crystal & symmetry & case & theory & result & expt. \\
\hline
orthorhombic CuFeLa$_4$O$_8$ & Cmmm, No. 65 & +1.6% biaxial strain in the (010) plane, other dimensions held & PBEsol & magnetization M 0.22 μB per atom & - \\
Sc3YGa2N6 & Cm & - & MACE-MPA-0 (machine-learned potential) & modulus of rigidity (Hill average) 43.69 GPa; isotropic Young's modulus in the Voigt–Reuss–Hill (VRH) scheme 116.0 GPa; Voigt-Reuss-Hill Poisson ratio ν$_{VRH}$ 0.328; longitudinal wave speed c$_L$ in a polycrystal 6.180 km s⁻¹; transverse wave speed c$_T$ in a polycrystalline solid 3.130 km s⁻¹; θ$_D$ from elastic constants 434.7 K & - \\
SC16 CuBr & - & at 4 GPa & HSE06 & computed band gap 1.86 eV & CuBr (cubic, F-43m) at ambient pressure: band gap 2.94 eV (293 K) \\
monoclinic SnGeS$_2$Se$_2$ & Pm, No. 6 & - & r2SCAN+D3(BJ) & bulk modulus B$_0$ 36 GPa & - \\